Computed values

## AlOF (110) (space group Pnma, no. 62)
r²SCAN results
surface energy: 1.28 J/m²

## HfTi3As2 (space group I4mm)
r²SCAN results
density: 7.86 g/cm³
energy above competing phases: 16 meV/atom
cohesive energy: 5.31 eV/atom
states at Fermi level: 0.50 per eV per atom

## Cu2IrO6 (space group Pnnm)
r²SCAN results
density: 7.35 g/cm³
energy above competing phases: 118 meV/atom
cohesive energy: 4.12 eV/atom
states at Fermi level: 0.51 per eV per atom

## Tl3AgTe2 (space group P21/c, no. 14)
r2SCAN+rVV10 results
shear modulus: 10 GPa
Young's modulus: 28 GPa

## Ir3Si (space group I4/mcm), (112) surface
r²SCAN results
work function: 5.10 eV

## Ti3ZnN (010) (space group Cmcm, no. 63)
r²SCAN results
remark: on (010), nearest to Ti
barrier to splitting gaseous H2 in r2SCAN: 0.03 eV

## SrTeO3 (space group P21/m)
HSE results
least vertical distance from the electrons' band to the next, near its edge, in HSE06, up to 5 eV: 1.56 eV

## Sr15Ta15BO45 (space group C2/m, no. 12), spin polarization neglected
r²SCAN results
density: 8.09 g/cm³
cohesive energy: 6.74 eV/atom
states at Fermi level: 0.221 per eV per atom

## Bi4Ta2O11 (001) (space group P-1, no. 2)
band alignment (HSE06, as a correction to r2SCAN) results
remark: about 1.2 eV less on a face of like energy
barrier for holes from InP by HSE06: 1.94 eV

## S4N2 (space group P42nm, no. 102)
r2SCAN+rVV10 results
calculated least direct gap: 1.67 eV

## In15Ge16ReTe48 (space group C2)
r2SCAN+rVV10 results
remark: the magnetic order is undecided
largest atomic moment: 1.30 μB
magnetisation: 0.01 T
lead of parallel spins over the best other order: 0.0 meV per magnetic atom

## HoPtSb (space group F-43m), (100) surface
r²SCAN results
remark: may be polar
surface energy: 1.33 J/m²